| compound | symmetry | case | theory | remark | result |
|---|---|---|---|---|---|
| bare a-InGaZnO4 | - | etch step *GaBr + *O + HBr(g) → *GaBr-Br + *O-H (HBr splitting its H-Br bond; once the site has reacted with 1 HBr), at a site with one Ga that starts bonded to O at 1.83, O at 1.86, O at 1.87 and Br at 2.28 Å, 1.16 nm² cell | r2SCAN+rVV10 | one patch of a glass that a learned potential made | vacuum-aligned HOMO level of the starting slab -7.39 eV; E_LUMO − E_vac of the slab before reaction -5.57 eV |
| gas-phase dissociation HfCl2(NEtMe)⁻ → HfCl(NEtMe)⁻ + Cl | - | - | ωB97M-V//ωB97X-D3(BJ) | not checked against measurements | dissociation energy at 0 K 5.48 eV |
| the transition state of the gas-phase abstraction Ir(MeCp)(chd) + NH2 → Ir(cyclo[C(CH2)CHCHCHCH])(chd) + NH3 | - | doublet path; chd: 1,3-cyclohexadiene | ωB97X-D3(BJ) | - | bond-breaking C···H distance 1.28 angstrom; C–H Mayer BO (bond being broken) 0.62; forming N–H bond length 1.32 angstrom; Mayer's bond order for the nascent nitrogen-hydrogen bond 0.47 |
| single Co adatom on one pseudomorphic layer of Cu grown on Ru(0001) | - | - | r2SCAN+rVV10 | the added element's arrangement is assumed | nearest-neighbor Cu distance at the saddle point of the minimum-barrier hop 2.30 angstrom; transition-state height above the clean surface's topmost atom, for the lowest-barrier hop 1.67 angstrom; Bader partial charge at the lowest-barrier hop's transition state 0.13 e; magnitude of the adatom's Hirshfeld spin moment at the transition state of the lowest-barrier hop 2.16 μ_B |
| reaction HfBr(g) → Hf(g) + Br(g) | - | - | B2GP-PLYP-D3(BJ)//ωB97X-D3(BJ) | not checked against measurements; includes a large, rough spin-orbit shift; spin-contaminated; an atom's spin-orbit lowering may be too small | bond dissociation energy at 0 K 4.40 eV |
| O vacancy near the interface of HfO2/SiO2 on Si(110) | - | 1.0 Å into the amorphous SiO2 from interface 2, the first interface of SiO2 with HfO2, at a site bonded to 2 Hf + 1 Si | HISS | one site in one model; includes a wider rearrangement of the stack; the same calculation in HSE06 missed its lab check | thermodynamic charge-state transition energy (+2/0) from the top of the silicon valence band 0.15 eV |
| hydroxylated m-HfO2(-111) (2.3 terminal OH and 2.3 μ-OH per nm²) | - | band of the antisymmetric Hf-O stretch of O bonded to two Hf (mixed with the skeletal bend at Hf bonded to seven O; one mode per cell) at the reacting site after the step O-H* + Hf(OMe)4 → O-Hf(OMe)3* + MeOH, 1.3 nm² surface cell | rev-vdW-DF2 | not checked against measurements; the product may have lower forms | out-of-plane IR intensity per cell 90 km/mol |
| TaSi2 | P6222 | Ta vacancy | r2SCAN + dilute-defect thermodynamics | not checked against measurements | effective defect formation energy in the stoichiometric compound at low temperature 1.95 eV |
| bare, unpassivated NiSi(010) (space group No. 62, Pnma setting, b shortest) | - | intact adsorbed MoF6, coverage 0.89 × 10¹⁴ cm⁻² | r2SCAN on r2SCAN+rVV10 geometries | the thin slab distorts; the surface is metastable, as it has a lower form; partly dissociated, with a bond stretched by over 18%; at best metastable, as a reacted form is lower | Φ (with adsorbate) 5.79 eV |
| the reaction IrO(MeCp)* → Ir(MeCp)* + O* on Ir(111) | - | - | rev-vdW-DF2 | this method missed its lab check | activation energy (Ea) relative to the adsorbed reactant state 0.53 eV |
| bare TiN(100) | - | inhibitor layer of butanethiol (bound by BuSH → C4H9S* + ½ H2), 1.78 nm² cell | rev-vdW-DF2//r2SCAN+rVV10 | r2SCAN+rVV10 missed its lab check on layers' densities and losses | ΔE_rxn per added molecule, 0 → 0.6 nm⁻² -1.33 eV; ΔE_rxn per added molecule, 0.6 → 1.1 nm⁻² -1.39 eV; ΔE_rxn per added molecule, 1.1 → 1.7 nm⁻² -1.36 eV; ΔE_rxn per added molecule, 1.7 → 2.2 nm⁻² -1.58 eV; ΔE_rxn per added molecule, 2.2 → 3.4 nm⁻² -1.34 eV; ΔE_rxn per added molecule, 3.4 → 3.9 nm⁻² -0.85 eV |
| (101) face of α-cristobalite SiO2 bearing 2.4 –OSi(CH3)3 and 2.4 –OH groups per square nanometer | - | band of the antisymmetric Si-O stretch of O bonded to two Si (the higher in wavenumber of 2 such; one mode per cell), 1.6 nm² surface cell | r2SCAN+rVV10 | such values missed their lab check in r2SCAN+rVV10; one of several forms of this termination | harmonic frequency 1135 cm-1; harmonic frequency ω of the deuterated analog (D for H) 1137 cm-1 |
| a free-standing (101) film of 8 cation layers cut from polar orthorhombic (Pca21) ZrO2 | - | polar axis c, bare | r2SCAN+rVV10 | not checked against measurements; it may have no barrier to the lower form; only metastable; the k-mesh can miss a band edge | bulk-referenced electron affinity (positive polarization face) 1.56 eV; χ (bulk CBM, P⁻ surface) 3.24 eV |
| dissociative attachment (e + WI → W⁻ + I, gas phase) | - | - | CCSD(T)//ωB97X-D3(BJ) | not checked against measurements; includes a large, rough spin-orbit shift | thermochemical reaction threshold ΔE(0 K) 1.72 eV |
| reaction cyclo[CCCCHCH]* → CCHCHCC* on Sc/Si-terminated ScSi(010) (axes c < a < b) | - | - | rev-vdW-DF2 | - | C–C distance at the transition state (breaking bond) 2.30 angstrom; ν‡ (magnitude of the imaginary frequency, fixed slab) 261 cm-1; transition-state net Bader charge of the adsorbate -2.86 e; ZPE correction to the forward barrier -0.07 eV |
| slab model of the tetragonal Hf0.5Zr0.5O2 (110) surface (P42/nmc, free-standing, 2 cation layers) | - | planes indexed in a 3.6 × 3.6 × 5.2 Å lattice, alternating hafnium and zirconium planes, 2 F replacing oxygen at each of 2 site(s) per 26 Å² per face | one-shot HSE06 on r2SCAN+rVV10 orbitals and geometries | not checked against measurements; the film left that phase as it relaxed, and what it became depends on the search | excess energy normalised to surface area, averaged over both sides, taking the crystal and free HF and H2O at 0 K as zero -1.515 J/m²; ΔE vs. bulk m-phase (P21/c) and free HF and H2O at 0 K -1114.1 meV per cation |